DFT results

Formula & System & Functional & ⁶⁹Ga quadrupole coupling constant [MHz] & ηQ & Atomic spin population (Voronoi partitioning) [electrons] \\
\hline
GaN & Co on the Ga site (CoGa), charge -1, spin 3/2, about C3v symmetry, nucleus: Ga with 4 N at 1.94 to 1.95 Å, 5.17 Å from the atom with the most spin & hybrid DFT (HSE06) & -1.78 & 0.00 & 0.001 \\